Calculated properties

solid Ga(C8H14NO)(NMe2)2 (C8H14NO has SMILES CC([O-])=CC(C)=NC(C)C), molecular crystal, space group P21/c, 4 formula units per primitive cell
functional: PBE0-D4//rev-vdW-DF2
remark: the same calculation in rev-vdW-DF2 missed its lab check on differences between like compounds
Δ_subH at 298 K: 101.3 kJ/mol